Simulation summary

r2SCAN+rVV10 predicts that orthorhombic lanthanum cobalt antimonide (La₃CoSb) [Pnma] has a NN La–Co separation of 2.31 Å and a NN La–Sb separation of 3.34 Å.

r2SCAN+U predicts that orthorhombic potassium nickel rhodium fluoride (KNiRhF₅) [Imma] has a magnetization M of 0.05 μB per atom.

r2SCAN meta-GGA gives Ba2Au3As [Fmmm] (remark: metallic, and in good metals electrons carry most of the heat) a K/G of 2.70, a longitudinal acoustic velocity of 2.95 km/s, a v_t of 1.47 km/s, an average acoustic velocity of 1.65 km/s, a T_D of 161 K and a κ_L,min of 0.35 W/mK.

r2SCAN meta-GGA gives tetragonal lanthanum platinum tin antimonide (LaPt₂SnSb) [P4/nmm] an ε_2 at 3 eV excluding the intraband (Drude) term of 11 and an ε_2 at 5 eV excluding the intraband (Drude) term of 7.5.